Ga5As3Se3 (Pmm2), temperature: 300 by Boltzmann equation in r²SCAN → average lattice thermal conductivity at 300 K from the Boltzmann transport equation with r2SCAN 10.15 W/m-K, 300 K lattice thermal conductivity (LTC) in the lowest-κ direction from r2SCAN Boltzmann transport calculations 6.38 W/m-K, max-to-min anisotropy ratio of the phonon thermal conductivity at 300 K from r²SCAN BTE calculations 2.36, mean fractional phonon linewidth at T = 300 K from r²SCAN Boltzmann transport calculations 0.72 %, relative coherence contribution to the lattice thermal conductivity at 300 K (BTE, r2SCAN) 0.90 %
Bi2SnSr2 (Cmc2_1, No. 36) by DFT-LDA → volume 33.8 Å³/atom